DFT results

Aluminum at an interstitial site (Al_{i}) in paratellurite (TeO2) was studied in HSE06 hybrid DFT (remark: this charge state isn't settled), where its nearest-neighbour Al–O distance, charge state +3 equals 1.74 Å and its nearest-neighbour Al–O distance, charge state +1 equals 1.73 Å. Aluminum at an interstitial site (Al_{i}) in hafnon (HfSiO4) was studied in DD-RSH-CAM, where its nearest-neighbour Al–O distance, charge state +3 equals 1.80 Å and its nearest-neighbour Al–O distance, charge state +1 equals 1.67 Å. Aluminum at an interstitial site (Al_{i}) in romarchite (SnO) was studied in DD-RSH-CAM (remark: this charge state isn't settled), where its nearest-neighbour Al–O distance, charge state +1 equals 1.85 Å. Within r2SCAN meta-GGA, Al on Hf's site in HfO2 in P42/nmc is found to have a nearest-neighbour Al–O distance, charge state +1 of 1.81 Å and an off-centre displacement of the Al atom at charge +1 of 0.55 Å. Within HSE06 hybrid DFT, aluminum replacing zirconium (AlZr) in ZrO2 in P42/nmc (remark: this charge state isn't settled) is found to have a nearest-neighbour Al–O distance, charge state +3 of 1.81 Å, an off-centre displacement of the Al atom at charge +3 of 0.77 Å, a nearest-neighbour Al–O distance, charge state +1 of 1.82 Å, an off-centre displacement of the Al atom at charge +1 of 0.56 Å, a nearest-neighbour Al–O distance, charge state -1 of 1.84 Å and an off-centre displacement of the Al atom at charge -1 of 0.00 Å.